{"formula": "Pt4S3Se3Te2", "sg": "Pm, No. 6", "xc": "LAK", "density of states within about 0.4 eV of the Fermi level [states/eV per atom]": 0.338}
{"formula": "Ge2SbGaTe5", "sg": "P3m1, No. 156", "case": "+1.5% biaxial strain in the (0001) plane", "xc": "rev-vdW-DF2", "lattice constant a [Å]": 4.258, "lattice constant c [Å]": 16.47, "density [g/cm³]": 6.259, "mean distance to the nearest neighbour [Å]": 2.943, "shortest distance from Ga to its first shell of neighbours [Å]": 2.804, "longest distance from Ga to its first shell of neighbours [Å]": 3.102}
{"formula": "ZrZn4P2As2", "sg": "P4/mmm, No. 123", "case": "+2% biaxial strain in the (001) plane", "xc": "PBEsol", "lattice constant a [Å]": 3.976, "lattice constant c [Å]": 11.24, "density [g/cm³]": 5.277, "mean distance to the nearest neighbour [Å]": 2.470, "shortest distance from Zn to its first shell of neighbours [Å]": 2.358, "longest distance from Zn to its first shell of neighbours [Å]": 2.811}
{"formula": "AlZr2", "sg": "I4/mcm, No. 140", "case": "+0.8% biaxial strain in the (001) plane", "xc": "PBEsol", "density of states within about 0.2 eV of the Fermi level [states/eV per atom]": 1.091, "energy relative to the unstrained cell [meV/atom]": 0.883, "mean in-plane stress, positive in tension [GPa]": 0.856}